First-principles data

Crystal  Symmetry  System  Method  Remark  Ionisation potential (vacuum level minus highest occupied level) [eV]
lithium fluoride (LiF)  Fm-3m, No. 225  (211) surface, 15.5 Å slab, relaxed in the 1×1 cell, cut between atomic planes 0.81 Å apart, with Li and F outermost on both sides  DFT (r2SCAN)  the clean faces are a reconstruction, which may need heat to form; may be a surface state  6.49
cadmium selenide (CdSe)  F-43m, No. 216  (100) surface, 18.4 Å slab, with a stepped cut in a cell of 6.13 × 6.13 Å  DFT (r2SCAN)  may depend on the slab's thickness; may be a surface state  5.79